First-principles data

| crystal | space group | system | functional | remark | result |
|---|---|---|---|---|---|
| orthorhombic ZnVO<sub>3</sub> (zinc vanadium oxide) | Cmcm, No. 63 | - | r2SCAN+rVV10 | - | largest single-site spin moment (m<sub>max</sub>) 0.782 μ_B |
| hcp barium | - | neutral He at an interstitial site, calculated in a cell of 36 atoms | DFT-PBEsol | - | near-Fermi-level density of states (DOS, window half-width ≈ 0.4 eV) 1.646 states/eV per atom |
| hexagonal intermetallic LaAg<sub>2</sub>Sn | P6<sub>3</sub>/mmc, No. 194 | - | DFT-r2SCAN | - | E<sub>form</sub> -0.4 eV per atom |
| tetragonal intermetallic Ta<sub>4</sub>Ru | I4/m, No. 87 | (100) face, film thickness 10.8 Å | DFT-r2SCAN | - | near-Fermi-level density of states (DOS, window half-width ≈ 0.2 eV) 0.666 states/eV per atom |
| cubic intermetallic Ti<sub>6</sub>Ir<sub>7</sub>Al<sub>16</sub> | Fm-3m, No. 225 | Cd-for-Al substitution (13-fold site), on 1 of 16 sublattice sites | DFT (LDA) | doubtful: it includes the strain energy of another functional's geometry | substitutional energy 1.7 eV |
| orthorhombic intermetallic Sr<sub>3</sub>Al<sub>2</sub>Sn<sub>2</sub> | Immm, No. 71 | (100) face, film thickness 6.7 Å | DFT-PBEsol | - | work function 3.2 eV |
| Y2Ge3N4O3 | P-421m | (100) surface, 7.8 Å film | DFT-HSE06 | - | calculated VBM–CBM gap 2.0 eV |
| orthorhombic Y<sub>3</sub>AsS<sub>2</sub> | Immm, No. 71 | - | DFT-r2SCAN | - | near-Fermi-level density of states (DOS, window half-width ≈ 0.2 eV) 0.365 states/eV per atom |
| rhombohedral intermetallic Ba<sub>2</sub>Mg<sub>17</sub> | R-3m, No. 166 | K-for-Ba substitution, on 1 of 4 sublattice sites | r2SCAN-L | doubtful: it includes the strain energy of another functional's geometry | substitutional energy 1.3 eV |
| monoclinic HgIrCl<sub>6</sub> (mercury iridium chloride) | C2, No. 5 | 2D sheet, 1 monolayer | BEEF-vdW | - | total magnetic moment per atom 0.1 μB per atom |
| trigonal ScRbGeBr<sub>6</sub> | P312, No. 149 | (11-20) face, film thickness 14.0 Å | DFT-HSE06 | - | calculated VBM–CBM gap 3.9 eV |
| tetragonal intermetallic Pt<sub>2</sub>AuPd<sub>5</sub> | I4/mmm, No. 139 | - | DFT (LDA) | - | near-Fermi-level density of states (DOS, window half-width ≈ 0.4 eV) 1.512 states/eV per atom |
| monoclinic AuAsTe | C2/m, No. 12 | (001) face, film thickness 13.1 Å | r2SCAN+D3(BJ) | - | near-Fermi-level density of states (DOS, window half-width ≈ 0.2 eV) 0.134 states/eV per atom |
| orthorhombic Ga<sub>3</sub>P<sub>2</sub>As | Pmn2<sub>1</sub>, No. 31 | neutral Ga vacancy defect (next to 1 As and 3 P), calculated in a cell of 24 atoms | DFT-r2SCAN | - | average displacement of first-nearest-neighbor atoms away from the defect site -0.112 Å; maximum displacement of a host atom from its unrelaxed position 0.256 Å |
| orthorhombic bismuth indate | Pnma, No. 62 | (001) face, film thickness 8.4 Å | DFT (LDA) | - | ionization potential 5.5 eV |
| orthorhombic ZrNb<sub>2</sub>C<sub>3</sub> (zirconium niobium carbide) | Immm, No. 71 | - | DFT-PBEsol | - | near-Fermi-level density of states (DOS, window half-width ≈ 0.2 eV) 0.318 states/eV per atom |
| clinopyroxene CaZnGe2O6 | C2/c | (001) surface, 7.9 Å film | HISS | - | calculated direct band gap 5.492 eV |
| Sr2NiCu3Si2 | P3m1 | neutral B interstitial, 32-atom cell | BEEF-vdW | - | near-Fermi-level density of states (DOS, window half-width ≈ 0.4 eV) 0.392 states/eV per atom |
| tetragonal Li<sub>2</sub>CaZrAs<sub>4</sub> (lithium calcium zirconium arsenide) | P4mm, No. 99 | - | SCAN | doubtful: it includes the strain energy of another functional's geometry | E<sub>form</sub> -0.9 eV per atom |
| Y6Pb3GeSi4 | P1 | - | DFT-r2SCAN | - | average distance from Pb to its 9 nearest neighbors 3.184 Å |
| Ag2Al3 | R-3m | (10-11) surface, 10.2 Å film | OFR2 | doubtful: it includes the strain energy of another functional's geometry | surface energy γ 1.0 J m⁻² |
| MgV4AlC2 | P-6m2 | (11-20) surface, 5.8 Å film | DFT-PBEsol | - | surface energy γ 2.9 J m⁻² |
| rhombohedral InCdPS | R3m, No. 160 | - | DFT-HSE06 | - | volume 26 A^3/atom |
| hexagonal intermetallic Ca<sub>3</sub>ZnAl<sub>3</sub>Sn<sub>2</sub> | P-62m, No. 189 | (10-10) face, film thickness 6.3 Å | r2SCAN+SOC | - | work function 3.5 eV |
| Cr2HfZrN4 | R3m | W substituting for Cr (site 1 of 2), 1 in 8 | DFT-r2SCAN | - | near-Fermi-level density of states (DOS, window half-width ≈ 0.4 eV) 0.290 states/eV per atom; spin polarization ratio near the Fermi energy 8.39 %; total magnetization of the cell 17.29 μ_B; largest single-site spin moment (m<sub>max</sub>) 2.517 μ_B |
| tetragonal intermetallic U<sub>2</sub>Ir<sub>2</sub>In | P4/mbm, No. 127 | - | DFT-PBEsol | - | E<sub>form</sub> -0.3 eV per atom |
| monoclinic Sc<sub>3</sub>InAl<sub>2</sub>N<sub>6</sub> (scandium indium aluminum nitride) | P2/m, No. 10 | neutral Al vacancy defect, calculated in a cell of 24 atoms | DFT-r2SCAN | doubtful: the cell, or its vacuum, may be too small for this result | total magnetization of the cell 0.999 μ_B; largest single-site spin moment (m<sub>max</sub>) 0.259 μ_B |
| monoclinic Sc<sub>3</sub>Bi<sub>2</sub>Se (scandium bismuth selenide) | C2/m, No. 12 | Pb-for-Bi substitution (site 2 of 3), on 1 of 12 sublattice sites | rev-vdW-DF2 | doubtful: it includes the strain energy of another functional's geometry | substitutional energy 0.6 eV |
| rhombohedral Pd<sub>3</sub>Te<sub>2</sub> (palladium telluride) | R32, No. 155 | - | DFT-r2SCAN | - | volume 22 A^3/atom |
| tetragonal intermetallic LaScAl<sub>2</sub> | P4/mmm, No. 123 | (110) face, film thickness 12.5 Å | r2SCAN+SOC | - | near-Fermi-level density of states (DOS, window half-width ≈ 0.2 eV) 0.655 states/eV per atom |
| intermetallic MgPdAuZn | - | (110) thin film, thickness ~13 Å, Pt replacing the outermost Au atoms | DFT-r2SCAN | - | calculated VBM–CBM gap 0.0 eV |
| rhombohedral intermetallic TaW<sub>2</sub>Mo<sub>2</sub> | R-3m, No. 166 | - | DFT (LDA) | doubtful: it includes the strain energy of another functional's geometry | E<sub>form</sub> -0.1 eV per atom |